monoclinic MnNa2Se3 (C2/m) / r²SCAN / maximum spin moment within an atomic sphere: 3.31 μB
CrAl3 (C2/m) / r²SCAN / intraband plasma frequency: 2.59 eV / rms electron group velocity at E_F: 3.20 ×10⁵ m/s / figure of merit ρ_0λ: 25.7 ×10⁻¹⁶ Ω m² / plasma frequency along the direction where it is lowest: 1.79 eV / ħω_p (max): 3.48 eV / ρλ along the most favorable axis: 15.3 ×10⁻¹⁶ Ω m²